First-principles data

Task: estimate the PET-MAD-S 1.6 (machine-learned potential) result for ordered CuGaSe₀.₅Te₁.₅ (Amm2, orthorhombic).
Answer: volume 26.1 Å³/atom

Q: What does rVV10 give for FeCo4Pt (P6/mmm)?
A: The volume is 12.3 Å³/atom.

Task: estimate the DFT-r2SCAN result for ordered Sc₀.₂₅In₀.₂₅Al₀.₅N (Cmmm, orthorhombic) (at 3 gigapascals).
Answer: volume 10.3 Å³/atom

Q: What does PET-MAD-S 1.6 (machine-learned potential) give for ordered Cd₀.₅Hg₀.₅Se₀.₅Te₀.₅ (P3m1, trigonal)?
A: The volume is 32.3 Å³/atom.